At the PET-MAD-S 1.6 (machine-learned potential) level, bcc Ta ((001) plane strained biaxially by +1%) shows a strain energy per atom of 1.370 meV/atom and a mean in-plane stress (negative in compression) of 1.161 GPa.
According to DFT (PBEsol), Cs2AgBiCl6 double perovskite (Fm-3m) (P = 4 GPa) has an electron band mass of 0.37 m_e.
According to DFT (LDA), Cu2 La1 O4 Y1 (P2/m) (remark: doubtful: the cell and its end members may not have kept one structure) has a ΔH_mix relative to LaCuO2 (R-3m) and YCuO2 (R-3m) of 16.00 meV/atom.
According to DFT (PBEsol), chalcopyrite CuAlS2 (I-42d) has an arithmetic mean of the Voigt and Reuss shear moduli of 35.92 GPa, a Hill Young's modulus EH of 95.20 GPa, a C11 of 119.5 GPa, a C12 of 73.87 GPa, a C13 of 76.82 GPa and a C33 of 123.0 GPa.